Relaxed structures from a DFT study of Zn on Ta's site at the 1/2⟨111⟩ edge dislocation in Ta (Im-3m)

They can include metastable forms and reference structures, such as a clean host or a free molecule. Learned potentials proposed many of the starting structures, and made any amorphous part.

The defect in the dipole's cell (Ta413Zn), relaxed in PBEsol with the first 234 atoms held:
414
Lattice="32.7401 0 0 0.522 27.8847 -2.6796 0 0 8.0389" pbc="T T T"
Ta 11.855 17.828 -1.352
Ta 14.636 17.769 -1.359
Ta 6.124 22.392 -1.351
Ta 14.77 22.425 -1.352
Ta 9.01 22.459 -1.354
Ta 11.891 22.471 -1.352
Ta 3.021 26.77 -1.357
Ta 6.016 26.922 -1.368
Ta 8.977 27.024 -1.365
Ta 6.289 17.736 -1.341
Ta 9.064 17.816 -1.35
Ta 17.841 26.846 -1.341
Ta 11.919 27.045 -1.347
Ta 14.866 26.98 -1.337
Ta 6.184 5.792 -0.051
Ta 9.29 5.956 -0.074
Ta 5.526 10.532 -0.064
Ta 8.22 10.731 -0.057
Ta 0.45 1.016 0.001
Ta 18.372 1.148 -0.014
Ta 3.452 1.175 -0.011
Ta 6.456 1.334 -0.024
Ta 15.372 1.312 -0.002
Ta 9.433 1.44 -0.022
Ta 12.394 1.43 0
Ta 24.4 5.441 -0.013
Ta 27.278 5.415 -0.011
Ta 30.16 5.448 -0.01
Ta 0.31 5.53 -0.017
Ta 21.514 5.519 -0.007
Ta 3.221 5.647 -0.031
Ta 18.609 5.633 0.006
Ta 15.654 5.775 0.022
Ta 2.827 10.346 -0.049
Ta 18.999 10.337 0.022
Ta 16.301 10.52 0.037
Ta 13.612 10.721 0.035
Ta 10.917 10.816 -0.008
Ta 5.425 15.317 -0.012
Ta 8.166 15.443 -0.017
Ta 13.68 15.44 -0.005
Ta 10.923 15.487 -0.01
Ta 5.278 20.05 0.007
Ta 8.097 20.133 -0.005
Ta 13.757 20.134 -0.019
Ta 10.927 20.164 -0.012
Ta 5.075 24.625 -0.025
Ta 8.014 24.724 -0.022
Ta 13.852 24.733 -0.004
Ta 10.933 24.766 -0.014
Ta 12.561 5.95 0.053
Ta 7.46 8.271 1.176
Ta 10.058 8.4 1.231
Ta 26.304 3.124 1.326
Ta 29.222 3.143 1.336
Ta 23.382 3.18 1.318
Ta 32.152 3.226 1.341
Ta 20.44 3.291 1.316
Ta 2.375 3.358 1.334
Ta 17.459 3.445 1.331
Ta 5.379 3.523 1.317
Ta 14.437 3.62 1.349
Ta 8.407 3.675 1.308
Ta 11.422 3.705 1.332
Ta 26.337 7.727 1.329
Ta 29.168 7.74 1.324
Ta 23.509 7.775 1.338
Ta 31.992 7.807 1.313
Ta 2.052 7.918 1.29
Ta 4.8 8.064 1.252
Ta 4.556 12.866 1.307
Ta 7.261 13.045 1.297
Ta 10 13.134 1.318
Ta 7.211 17.77 1.335
Ta 9.994 17.827 1.328
Ta 12.784 17.816 1.326
Ta 7.087 22.419 1.327
Ta 9.971 22.469 1.326
Ta 12.85 22.462 1.329
Ta 4.022 26.824 1.318
Ta 15.854 26.941 1.343
Ta 7.006 26.964 1.311
Ta 9.959 27.041 1.319
Ta 12.899 27.032 1.338
Ta 20.7 7.869 1.353
Ta 17.931 8 1.388
Ta 15.235 8.176 1.435
Ta 15.479 12.982 1.357
Ta 12.756 13.113 1.352
Ta 12.629 8.385 1.503
Ta 4.202 5.692 2.644
Ta 7.202 5.856 2.614
Ta 10.363 5.958 2.646
Ta 1.011 10.242 2.645
Ta 3.728 10.404 2.624
Ta 6.424 10.602 2.617
Ta 9.121 10.777 2.63
Ta 1.449 1.067 2.677
Ta 19.371 1.094 2.661
Ta 4.454 1.229 2.664
Ta 16.371 1.258 2.674
Ta 7.45 1.376 2.654
Ta 13.385 1.398 2.68
Ta 10.42 1.453 2.664
Ta 25.359 5.426 2.667
Ta 28.238 5.42 2.67
Ta 22.477 5.488 2.669
Ta 31.122 5.47 2.668
Ta 1.277 5.566 2.659
Ta 19.581 5.592 2.681
Ta 16.645 5.724 2.694
Ta 13.601 5.907 2.734
Ta 17.199 10.456 2.713
Ta 14.51 10.66 2.716
Ta 11.815 10.803 2.696
Ta 6.336 15.366 2.664
Ta 14.595 15.405 2.675
Ta 9.084 15.467 2.664
Ta 11.843 15.481 2.672
Ta 6.216 20.083 2.682
Ta 9.04 20.15 2.671
Ta 14.699 20.112 2.657
Ta 11.871 20.161 2.666
Ta 6.058 24.664 2.655
Ta 8.988 24.746 2.66
Ta 14.828 24.707 2.678
Ta 11.906 24.763 2.67
Ta 8.321 8.349 3.827
Ta 5.696 8.124 3.917
Ta 27.276 3.122 4.009
Ta 21.424 3.248 3.995
Ta 24.357 3.154 4
Ta 30.196 3.165 4.017
Ta 0.395 3.265 4.02
Ta 3.371 3.411 4.008
Ta 18.457 3.39 4.005
Ta 6.389 3.582 3.99
Ta 15.448 3.561 4.022
Ta 9.412 3.696 3.997
Ta 12.428 3.689 4.02
Ta 27.281 7.724 4.008
Ta 0.189 7.84 3.988
Ta 21.633 7.833 4.026
Ta 24.45 7.754 4.015
Ta 30.111 7.757 4.001
Ta 2.975 7.963 3.957
Ta 10.906 8.393 4.021
Ta 5.456 12.93 3.983
Ta 16.379 12.921 4.033
Ta 8.17 13.087 3.979
Ta 10.92 13.139 4.009
Ta 13.668 13.081 4.038
Ta 5.37 17.695 4.024
Ta 8.136 17.797 4.011
Ta 10.925 17.831 4.008
Ta 13.711 17.797 4.004
Ta 5.159 22.36 4.012
Ta 8.049 22.442 4.005
Ta 13.809 22.446 4.009
Ta 10.931 22.473 4.006
Ta 5.021 26.875 3.994
Ta 16.845 26.896 4.022
Ta 7.993 26.998 3.992
Ta 10.939 27.048 4.005
Ta 13.882 27.01 4.021
Ta 18.849 7.953 4.055
Ta 16.126 8.109 4.093
Ta 13.497 8.335 4.184
Ta 17.372 1.202 5.349
Ta 5.456 1.284 5.339
Ta 8.444 1.413 5.335
Ta 26.318 5.417 5.347
Ta 29.198 5.43 5.35
Ta 23.439 5.462 5.347
Ta 32.085 5.498 5.346
Ta 2.246 5.605 5.333
Ta 5.189 5.74 5.317
Ta 8.249 5.922 5.276
Ta 1.921 10.292 5.318
Ta 4.627 10.466 5.299
Ta 7.32 10.672 5.3
Ta 10.018 10.806 5.327
Ta 7.25 15.409 5.342
Ta 10.004 15.482 5.346
Ta 12.814 20.15 5.343
Ta 9.983 20.16 5.349
Ta 4.088 24.581 5.337
Ta 7.038 24.697 5.336
Ta 9.961 24.76 5.342
Ta 32.195 0.968 5.363
Ta 2.45 1.121 5.352
Ta 11.407 1.449 5.353
Ta 14.378 1.357 5.36
Ta 20.549 5.554 5.356
Ta 17.63 5.677 5.368
Ta 14.644 5.837 5.394
Ta 11.507 5.959 5.377
Ta 18.097 10.394 5.388
Ta 15.404 10.589 5.397
Ta 12.712 10.77 5.39
Ta 4.518 15.263 5.351
Ta 15.508 15.362 5.352
Ta 12.762 15.465 5.354
Ta 7.156 20.11 5.358
Ta 15.805 24.675 5.359
Ta 12.879 24.753 5.352
Ta 9.189 8.391 6.52
Ta 3.892 8.011 6.624
Ta 6.586 8.191 6.572
Ta 25.331 3.135 6.682
Ta 28.249 3.129 6.692
Ta 22.405 3.211 6.675
Ta 31.172 3.193 6.699
Ta 1.382 3.31 6.697
Ta 19.451 3.338 6.679
Ta 4.373 3.466 6.682
Ta 16.456 3.501 6.696
Ta 7.401 3.637 6.664
Ta 10.419 3.708 6.684
Ta 13.432 3.663 6.708
Ta 25.393 7.737 6.691
Ta 28.225 7.728 6.686
Ta 22.569 7.802 6.701
Ta 31.052 7.78 6.677
Ta 1.123 7.877 6.66
Ta 19.771 7.909 6.722
Ta 3.656 12.804 6.67
Ta 6.357 12.991 6.659
Ta 14.575 13.037 6.719
Ta 9.083 13.117 6.666
Ta 11.839 13.132 6.7
Ta 17.023 8.051 6.76
Ta 14.357 8.252 6.83
Ta 11.758 8.401 6.805
Ta 25.489 17.107 -1.375
Ta 22.808 17.315 -1.392
Ta 20.109 17.49 -1.383
Ta 17.391 17.65 -1.372
Ta 26.714 21.857 -1.382
Ta 23.562 22.04 -1.385
Ta 20.57 22.209 -1.361
Ta 17.66 22.334 -1.356
Ta 26.802 26.42 -1.355
Ta 23.847 26.508 -1.367
Ta 20.846 26.679 -1.354
Ta 28.194 17.1 -1.343
Ta 30.867 17.249 -1.317
Ta 0.827 17.429 -1.311
Ta 3.542 17.598 -1.326
Ta 29.995 21.981 -1.306
Ta 33.036 22.153 -1.327
Ta 3.228 22.283 -1.342
Ta 29.758 26.47 -1.335
Ta 32.753 26.609 -1.346
Ta 24.722 19.575 -0.222
Ta 22.086 19.775 -0.092
Ta 27.268 0.832 -0.008
Ta 24.33 0.867 -0.024
Ta 30.213 0.89 0.003
Ta 21.371 0.984 -0.027
Ta 24.496 10.092 -0.006
Ta 27.283 10.057 -0.012
Ta 30.071 10.097 -0.016
Ta 21.731 10.192 0.005
Ta 32.836 10.199 -0.029
Ta 24.538 14.793 -0.023
Ta 27.285 14.758 -0.011
Ta 30.034 14.816 0.015
Ta 21.827 14.968 -0.031
Ta 32.741 14.974 0.009
Ta 2.705 15.149 -0.002
Ta 19.129 15.147 -0.021
Ta 16.417 15.312 -0.01
Ta 27.291 19.464 -0.003
Ta 2.486 19.924 0.027
Ta 19.355 19.935 -0.046
Ta 16.573 20.053 -0.028
Ta 25.8 24.164 -0.022
Ta 28.801 24.179 0
Ta 22.776 24.312 -0.017
Ta 31.832 24.315 -0.003
Ta 2.108 24.483 -0.016
Ta 19.76 24.494 -0.005
Ta 16.788 24.639 0.003
Ta 29.861 19.567 0.123
Ta 32.498 19.772 0.063
Ta 26.365 12.411 1.326
Ta 29.124 12.426 1.332
Ta 23.612 12.482 1.325
Ta 31.868 12.536 1.33
Ta 20.885 12.63 1.334
Ta 1.85 12.69 1.319
Ta 18.18 12.798 1.346
Ta 26.385 17.081 1.311
Ta 23.708 17.237 1.29
Ta 21.011 17.431 1.291
Ta 4.451 17.649 1.349
Ta 18.303 17.6 1.304
Ta 15.558 17.735 1.317
Ta 27.893 21.906 1.343
Ta 24.633 21.962 1.292
Ta 1.281 22.198 1.343
Ta 21.568 22.156 1.315
Ta 4.196 22.323 1.334
Ta 18.626 22.295 1.322
Ta 15.731 22.399 1.327
Ta 27.785 26.421 1.336
Ta 24.831 26.469 1.315
Ta 30.759 26.517 1.342
Ta 21.848 26.623 1.319
Ta 1.02 26.665 1.329
Ta 18.844 26.791 1.335
Ta 29.061 17.143 1.362
Ta 31.763 17.309 1.374
Ta 1.725 17.491 1.365
Ta 31.04 22.046 1.359
Ta 25.548 19.479 2.513
Ta 22.362 0.94 2.649
Ta 22.725 14.902 2.644
Ta 22.97 19.707 2.581
Ta 20.272 19.885 2.617
Ta 17.507 20.016 2.646
Ta 25.311 0.847 2.659
Ta 28.246 0.842 2.678
Ta 31.201 0.926 2.683
Ta 25.424 10.071 2.671
Ta 28.214 10.063 2.667
Ta 30.997 10.125 2.66
Ta 22.65 10.153 2.68
Ta 19.906 10.285 2.695
Ta 28.21 14.746 2.669
Ta 25.455 14.783 2.656
Ta 30.938 14.863 2.695
Ta 0.901 15.034 2.686
Ta 20.03 15.089 2.656
Ta 3.609 15.208 2.675
Ta 17.324 15.259 2.667
Ta 0.656 19.832 2.725
Ta 3.413 19.969 2.699
Ta 26.79 24.141 2.676
Ta 29.818 24.216 2.679
Ta 23.782 24.251 2.654
Ta 20.762 24.436 2.671
Ta 32.847 24.376 2.672
Ta 3.102 24.535 2.659
Ta 17.773 24.597 2.682
Ta 28.093 19.502 2.827
Ta 30.699 19.648 2.795
Ta 24.526 12.449 4.004
Ta 27.283 12.404 4.01
Ta 30.04 12.458 4.013
Ta 21.79 12.576 4.012
Ta 32.779 12.583 4.007
Ta 2.752 12.748 3.994
Ta 19.079 12.74 4.022
Ta 27.278 17.067 4.002
Ta 24.58 17.172 3.979
Ta 29.959 17.205 4.049
Ta 21.913 17.373 3.976
Ta 2.63 17.548 4.04
Ta 19.206 17.545 3.977
Ta 16.474 17.694 3.993
Ta 25.73 21.861 3.972
Ta 29.027 21.958 4.035
Ta 22.559 22.104 3.984
Ta 32.06 22.107 4.033
Ta 2.256 22.242 4.02
Ta 19.596 22.253 3.995
Ta 16.693 22.368 4.004
Ta 25.82 26.433 4.001
Ta 28.769 26.436 4.024
Ta 22.853 26.56 3.995
Ta 31.755 26.56 4.019
Ta 2.023 26.719 4.005
Ta 19.846 26.734 4.012
Ta 32.664 17.373 4.051
Ta 23.841 19.656 5.207
Ta 26.29 0.834 5.346
Ta 23.348 0.899 5.332
Ta 20.374 1.037 5.336
Ta 26.353 10.061 5.349
Ta 29.143 10.077 5.346
Ta 31.917 10.161 5.336
Ta 26.37 14.751 5.34
Ta 23.638 14.862 5.327
Ta 20.931 15.031 5.332
Ta 18.229 15.205 5.342
Zn 26.388 19.343 5.279
Ta 21.169 19.836 5.291
Ta 18.436 19.976 5.318
Ta 15.638 20.084 5.334
Ta 24.804 24.173 5.318
Ta 1.109 24.431 5.348
Ta 21.765 24.375 5.346
Ta 29.228 0.861 5.363
Ta 23.571 10.119 5.356
Ta 20.816 10.238 5.369
Ta 29.116 14.792 5.363
Ta 31.838 14.918 5.372
Ta 1.802 15.094 5.361
Ta 31.592 19.718 5.433
Ta 1.557 19.879 5.395
Ta 4.34 20.01 5.372
Ta 27.797 24.133 5.372
Ta 30.824 24.259 5.363
Ta 18.761 24.548 5.359
Ta 28.944 19.556 5.501
Ta 25.447 12.424 6.682
Ta 28.206 12.411 6.689
Ta 22.7 12.529 6.686
Ta 30.957 12.492 6.69
Ta 0.947 12.634 6.682
Ta 19.982 12.684 6.697
Ta 17.28 12.859 6.708

The defect in the dipole's cell (Ta413Zn), relaxed in PBEsol with the first 233 atoms held:
414
Lattice="32.7401 0 0 0.522 27.8847 -2.6796 0 0 8.0389" pbc="T T T"
Ta 11.855 17.828 -1.352
Ta 14.636 17.769 -1.359
Ta 6.124 22.392 -1.351
Ta 14.77 22.425 -1.352
Ta 9.01 22.459 -1.354
Ta 11.891 22.471 -1.352
Ta 6.016 26.922 -1.368
Ta 8.977 27.024 -1.365
Ta 6.289 17.736 -1.341
Ta 9.064 17.816 -1.35
Ta 17.841 26.846 -1.341
Ta 11.919 27.045 -1.347
Ta 14.866 26.98 -1.337
Ta 6.184 5.792 -0.051
Ta 9.29 5.956 -0.074
Ta 5.526 10.532 -0.064
Ta 8.22 10.731 -0.057
Ta 0.45 1.016 0.001
Ta 18.372 1.148 -0.014
Ta 3.452 1.175 -0.011
Ta 6.456 1.334 -0.024
Ta 15.372 1.312 -0.002
Ta 9.433 1.44 -0.022
Ta 12.394 1.43 0
Ta 24.4 5.441 -0.013
Ta 27.278 5.415 -0.011
Ta 30.16 5.448 -0.01
Ta 0.31 5.53 -0.017
Ta 21.514 5.519 -0.007
Ta 3.221 5.647 -0.031
Ta 18.609 5.633 0.006
Ta 15.654 5.775 0.022
Ta 2.827 10.346 -0.049
Ta 18.999 10.337 0.022
Ta 16.301 10.52 0.037
Ta 13.612 10.721 0.035
Ta 10.917 10.816 -0.008
Ta 5.425 15.317 -0.012
Ta 16.416 15.313 -0.011
Ta 8.166 15.443 -0.017
Ta 13.68 15.44 -0.005
Ta 10.923 15.487 -0.01
Ta 8.097 20.133 -0.005
Ta 13.757 20.134 -0.019
Ta 10.927 20.164 -0.012
Ta 5.075 24.625 -0.025
Ta 16.786 24.638 0.001
Ta 8.014 24.724 -0.022
Ta 13.852 24.733 -0.004
Ta 10.933 24.766 -0.014
Ta 12.561 5.95 0.053
Ta 7.46 8.271 1.176
Ta 10.058 8.4 1.231
Ta 26.304 3.124 1.326
Ta 29.222 3.143 1.336
Ta 23.382 3.18 1.318
Ta 32.152 3.226 1.341
Ta 20.44 3.291 1.316
Ta 2.375 3.358 1.334
Ta 17.459 3.445 1.331
Ta 5.379 3.523 1.317
Ta 14.437 3.62 1.349
Ta 8.407 3.675 1.308
Ta 11.422 3.705 1.332
Ta 26.337 7.727 1.329
Ta 29.168 7.74 1.324
Ta 23.509 7.775 1.338
Ta 31.992 7.807 1.313
Ta 2.052 7.918 1.29
Ta 4.8 8.064 1.252
Ta 4.556 12.866 1.307
Ta 7.261 13.045 1.297
Ta 10 13.134 1.318
Ta 15.557 17.735 1.316
Ta 7.211 17.77 1.335
Ta 9.994 17.827 1.328
Ta 12.784 17.816 1.326
Ta 7.087 22.419 1.327
Ta 15.732 22.398 1.326
Ta 9.971 22.469 1.326
Ta 12.85 22.462 1.329
Ta 4.022 26.824 1.318
Ta 15.854 26.941 1.343
Ta 7.006 26.964 1.311
Ta 9.959 27.041 1.319
Ta 12.899 27.032 1.338
Ta 20.7 7.869 1.353
Ta 17.931 8 1.388
Ta 15.235 8.176 1.435
Ta 15.479 12.982 1.357
Ta 12.756 13.113 1.352
Ta 12.629 8.385 1.503
Ta 4.202 5.692 2.644
Ta 7.202 5.856 2.614
Ta 10.363 5.958 2.646
Ta 3.728 10.404 2.624
Ta 6.424 10.602 2.617
Ta 9.121 10.777 2.63
Ta 1.449 1.067 2.677
Ta 19.371 1.094 2.661
Ta 4.454 1.229 2.664
Ta 16.371 1.258 2.674
Ta 7.45 1.376 2.654
Ta 13.385 1.398 2.68
Ta 10.42 1.453 2.664
Ta 25.359 5.426 2.667
Ta 28.238 5.42 2.67
Ta 22.477 5.488 2.669
Ta 31.122 5.47 2.668
Ta 1.277 5.566 2.659
Ta 19.581 5.592 2.681
Ta 16.645 5.724 2.694
Ta 13.601 5.907 2.734
Ta 19.905 10.285 2.695
Ta 17.199 10.456 2.713
Ta 14.51 10.66 2.716
Ta 11.815 10.803 2.696
Ta 6.336 15.366 2.664
Ta 14.595 15.405 2.675
Ta 9.084 15.467 2.664
Ta 11.843 15.481 2.672
Ta 6.216 20.083 2.682
Ta 9.04 20.15 2.671
Ta 14.699 20.112 2.657
Ta 11.871 20.161 2.666
Ta 6.058 24.664 2.655
Ta 8.988 24.746 2.66
Ta 14.828 24.707 2.678
Ta 11.906 24.763 2.67
Ta 8.321 8.349 3.827
Ta 5.696 8.124 3.917
Ta 27.276 3.122 4.009
Ta 21.424 3.248 3.995
Ta 24.357 3.154 4
Ta 30.196 3.165 4.017
Ta 0.395 3.265 4.02
Ta 3.371 3.411 4.008
Ta 18.457 3.39 4.005
Ta 6.389 3.582 3.99
Ta 15.448 3.561 4.022
Ta 9.412 3.696 3.997
Ta 12.428 3.689 4.02
Ta 27.281 7.724 4.008
Ta 0.189 7.84 3.988
Ta 21.633 7.833 4.026
Ta 24.45 7.754 4.015
Ta 30.111 7.757 4.001
Ta 2.975 7.963 3.957
Ta 10.906 8.393 4.021
Ta 5.456 12.93 3.983
Ta 16.379 12.921 4.033
Ta 8.17 13.087 3.979
Ta 10.92 13.139 4.009
Ta 13.668 13.081 4.038
Ta 8.136 17.797 4.011
Ta 10.925 17.831 4.008
Ta 13.711 17.797 4.004
Ta 8.049 22.442 4.005
Ta 13.809 22.446 4.009
Ta 10.931 22.473 4.006
Ta 5.021 26.875 3.994
Ta 16.845 26.896 4.022
Ta 7.993 26.998 3.992
Ta 10.939 27.048 4.005
Ta 13.882 27.01 4.021
Ta 18.849 7.953 4.055
Ta 16.126 8.109 4.093
Ta 13.497 8.335 4.184
Ta 20.37 1.039 5.337
Ta 17.372 1.202 5.349
Ta 5.456 1.284 5.339
Ta 8.444 1.413 5.335
Ta 26.318 5.417 5.347
Ta 29.198 5.43 5.35
Ta 23.439 5.462 5.347
Ta 32.085 5.498 5.346
Ta 2.246 5.605 5.333
Ta 5.189 5.74 5.317
Ta 8.249 5.922 5.276
Ta 1.921 10.292 5.318
Ta 4.627 10.466 5.299
Ta 7.32 10.672 5.3
Ta 10.018 10.806 5.327
Ta 7.25 15.409 5.342
Ta 10.004 15.482 5.346
Ta 12.814 20.15 5.343
Ta 15.638 20.085 5.333
Ta 9.983 20.16 5.349
Ta 7.038 24.697 5.336
Ta 9.961 24.76 5.342
Ta 2.45 1.121 5.352
Ta 11.407 1.449 5.353
Ta 14.378 1.357 5.36
Ta 20.549 5.554 5.356
Ta 17.63 5.677 5.368
Ta 14.644 5.837 5.394
Ta 11.507 5.959 5.377
Ta 18.097 10.394 5.388
Ta 15.404 10.589 5.397
Ta 12.712 10.77 5.39
Ta 15.508 15.362 5.352
Ta 12.762 15.465 5.354
Ta 7.156 20.11 5.358
Ta 15.805 24.675 5.359
Ta 12.879 24.753 5.352
Ta 9.189 8.391 6.52
Ta 3.892 8.011 6.624
Ta 6.586 8.191 6.572
Ta 25.331 3.135 6.682
Ta 28.249 3.129 6.692
Ta 22.405 3.211 6.675
Ta 31.172 3.193 6.699
Ta 1.382 3.31 6.697
Ta 19.451 3.338 6.679
Ta 4.373 3.466 6.682
Ta 16.456 3.501 6.696
Ta 7.401 3.637 6.664
Ta 10.419 3.708 6.684
Ta 13.432 3.663 6.708
Ta 25.393 7.737 6.691
Ta 28.225 7.728 6.686
Ta 22.569 7.802 6.701
Ta 31.052 7.78 6.677
Ta 1.123 7.877 6.66
Ta 19.771 7.909 6.722
Ta 17.279 12.858 6.708
Ta 6.357 12.991 6.659
Ta 14.575 13.037 6.719
Ta 9.083 13.117 6.666
Ta 11.839 13.132 6.7
Ta 17.023 8.051 6.76
Ta 14.357 8.252 6.83
Ta 11.758 8.401 6.805
Ta 25.483 17.13 -1.371
Ta 22.815 17.314 -1.384
Ta 20.114 17.491 -1.385
Ta 17.391 17.649 -1.371
Ta 26.79 21.844 -1.356
Ta 23.558 22.051 -1.378
Ta 20.57 22.209 -1.367
Ta 17.657 22.332 -1.357
Ta 26.806 26.417 -1.355
Ta 23.846 26.516 -1.366
Ta 20.844 26.681 -1.351
Ta 3.023 26.772 -1.359
Ta 28.185 17.072 -1.344
Ta 30.867 17.258 -1.312
Ta 0.829 17.432 -1.314
Ta 3.541 17.6 -1.326
Ta 30.028 21.99 -1.32
Ta 33.044 22.154 -1.335
Ta 3.227 22.285 -1.345
Ta 29.756 26.46 -1.335
Ta 32.752 26.607 -1.344
Ta 24.744 19.603 -0.162
Ta 22.085 19.783 -0.077
Ta 27.271 0.831 -0.009
Ta 24.333 0.87 -0.026
Ta 30.212 0.887 0.005
Ta 21.369 0.989 -0.025
Ta 24.496 10.093 -0.007
Ta 27.282 10.057 -0.012
Ta 30.07 10.097 -0.017
Ta 21.731 10.195 0.004
Ta 32.835 10.2 -0.03
Ta 27.287 14.743 -0.013
Ta 24.546 14.823 -0.03
Ta 30.028 14.822 0.006
Ta 21.833 14.975 -0.031
Ta 32.742 14.974 0.006
Ta 19.132 15.15 -0.022
Ta 2.704 15.151 -0.003
Zn 27.293 19.322 -0.014
Ta 2.483 19.927 0.025
Ta 19.366 19.931 -0.048
Ta 5.276 20.048 0.006
Ta 16.576 20.051 -0.029
Ta 25.795 24.145 -0.04
Ta 28.79 24.14 0.016
Ta 22.763 24.322 -0.017
Ta 31.825 24.308 -0.004
Ta 2.105 24.484 -0.018
Ta 19.749 24.499 -0.004
Ta 29.843 19.6 0.141
Ta 32.502 19.778 0.055
Ta 26.365 12.408 1.324
Ta 29.124 12.425 1.329
Ta 23.612 12.49 1.324
Ta 31.87 12.533 1.326
Ta 20.886 12.631 1.333
Ta 1.852 12.689 1.317
Ta 18.181 12.8 1.346
Ta 26.393 17.074 1.317
Ta 29.096 17.128 1.345
Ta 23.713 17.261 1.289
Ta 21.014 17.434 1.293
Ta 4.454 17.649 1.347
Ta 18.305 17.601 1.304
Ta 27.778 21.845 1.332
Ta 24.553 21.997 1.298
Ta 1.278 22.199 1.346
Ta 21.544 22.164 1.315
Ta 4.195 22.323 1.333
Ta 18.625 22.293 1.322
Ta 27.788 26.415 1.33
Ta 24.837 26.471 1.312
Ta 30.749 26.503 1.344
Ta 21.844 26.627 1.322
Ta 1.012 26.66 1.329
Ta 18.838 26.793 1.336
Ta 31.766 17.311 1.361
Ta 1.731 17.488 1.364
Ta 31.022 22.042 1.358
Ta 25.608 19.529 2.468
Ta 1.01 10.244 2.645
Ta 22.731 14.916 2.645
Ta 22.993 19.719 2.575
Ta 20.277 19.888 2.625
Ta 17.507 20.015 2.647
Ta 25.313 0.846 2.659
Ta 28.249 0.839 2.676
Ta 22.361 0.941 2.652
Ta 31.2 0.923 2.684
Ta 25.422 10.073 2.671
Ta 28.212 10.06 2.666
Ta 30.995 10.124 2.659
Ta 22.649 10.154 2.68
Ta 25.449 14.762 2.661
Ta 28.203 14.762 2.673
Ta 30.943 14.856 2.693
Ta 0.903 15.032 2.682
Ta 20.032 15.091 2.655
Ta 3.609 15.207 2.673
Ta 17.324 15.26 2.666
Ta 0.661 19.829 2.728
Ta 3.412 19.97 2.697
Ta 26.797 24.142 2.659
Ta 29.802 24.203 2.682
Ta 23.772 24.264 2.661
Ta 20.749 24.443 2.671
Ta 32.832 24.369 2.67
Ta 3.099 24.534 2.658
Ta 17.769 24.596 2.682
Ta 28.158 19.457 2.762
Ta 30.73 19.636 2.775
Ta 24.526 12.449 4.004
Ta 27.283 12.405 4.006
Ta 30.041 12.449 4.01
Ta 21.791 12.581 4.009
Ta 32.779 12.584 4.004
Ta 2.753 12.747 3.993
Ta 19.081 12.741 4.022
Ta 27.289 17.066 4.006
Ta 24.612 17.187 3.973
Ta 29.968 17.184 4.042
Ta 21.916 17.374 3.968
Ta 32.667 17.371 4.049
Ta 2.631 17.547 4.038
Ta 19.214 17.549 3.979
Ta 5.368 17.694 4.023
Ta 16.478 17.694 3.992
Ta 25.649 21.924 3.977
Ta 28.93 21.92 4.039
Ta 22.55 22.109 3.992
Ta 32.036 22.099 4.027
Ta 2.257 22.244 4.017
Ta 19.594 22.253 4
Ta 5.161 22.359 4.01
Ta 16.693 22.367 4.005
Ta 25.82 26.44 3.996
Ta 28.773 26.433 4.019
Ta 22.843 26.575 3.996
Ta 31.752 26.558 4.02
Ta 2.019 26.718 4.005
Ta 19.839 26.738 4.012
Ta 26.431 19.458 5.245
Ta 23.859 19.643 5.245
Ta 26.292 0.834 5.343
Ta 23.35 0.902 5.33
Ta 26.352 10.059 5.349
Ta 29.143 10.075 5.344
Ta 31.918 10.158 5.334
Ta 26.37 14.763 5.341
Ta 23.631 14.857 5.322
Ta 20.932 15.033 5.332
Ta 18.229 15.204 5.342
Ta 4.515 15.264 5.35
Ta 21.187 19.835 5.289
Ta 18.438 19.974 5.32
Ta 24.782 24.21 5.334
Ta 1.103 24.428 5.346
Ta 21.757 24.383 5.348
Ta 4.09 24.582 5.335
Ta 29.228 0.86 5.361
Ta 32.192 0.968 5.362
Ta 23.571 10.121 5.356
Ta 20.816 10.238 5.369
Ta 29.125 14.761 5.352
Ta 31.843 14.914 5.37
Ta 1.803 15.092 5.36
Ta 31.593 19.713 5.445
Ta 1.571 19.883 5.392
Ta 4.345 20.011 5.37
Ta 27.786 24.14 5.357
Ta 30.814 24.253 5.356
Ta 18.758 24.549 5.359
Ta 28.978 19.525 5.546
Ta 25.443 12.425 6.684
Ta 28.202 12.408 6.689
Ta 22.699 12.532 6.687
Ta 30.956 12.491 6.69
Ta 0.946 12.634 6.681
Ta 19.981 12.685 6.697
Ta 3.654 12.807 6.669
